DFT results

| crystal | symmetry | case | method | ⟨ε⊥⟩ [%] |
|---|---|---|---|---|
| Cu2Ga3 | P-3m1 | +1.5% [0001] uniaxial strain | r2SCAN meta-GGA | -0.441 |
| MgMoN2 | P6_3/mmc | +0.8% [11-20] uniaxial strain | r2SCAN meta-GGA | -0.154 |
| Al3PSb2 | P3m1 | +0.8% [0001] uniaxial strain | r2SCAN meta-GGA | -0.168 |
| Na2PbHgCl6 | R3 | +1.5% [1-100] uniaxial strain | r2SCAN meta-GGA | -0.576 |
| Co3Si | P6_3/mmc | -1.2% [0001] uniaxial strain | r2SCAN meta-GGA | 0.289 |
| 3R-molybdenum disulfide | - | +2% [1-100] uniaxial strain | HSE06+D3 | -0.428 |
| germanium disulfide | I-42d | +1.2% [110] uniaxial strain | r2SCAN meta-GGA | -0.291 |
| rhombohedral boron nitride | - | +2% [11-20] uniaxial strain | r2SCAN+rVV10 | -0.208 |
| TiSiC2 | R3m | +0.5% uniaxial strain along [0001] | r2SCAN meta-GGA | -0.103 |
| Cs2PdH4 | P4_2/mnm | +3.6% [001] uniaxial strain | r2SCAN meta-GGA | -0.952 |
| TlHF2 | R-3m | +0.5% [0001] uniaxial strain | r2SCAN meta-GGA | -0.278 |
| Hf4TiS6Se4 | P3m1 | +1% uniaxial strain along [1-100] | r2SCAN+D3(BJ) | -0.175 |
| rutile tin dioxide | - | -2% [001] uniaxial strain | r2SCAN meta-GGA | 0.710 |
| TaMoVCrC2 | P4mm | +2% [110] uniaxial strain | r2SCAN meta-GGA | -0.340 |
| wurtzite cadmium sulfide | P6_3mc | +1.5% [1-100] uniaxial strain | r2SCAN meta-GGA | -0.552 |
| Ag2CdSiSe4 | I-42m | +1% uniaxial strain along [001] | HSE06 hybrid DFT | -0.384 |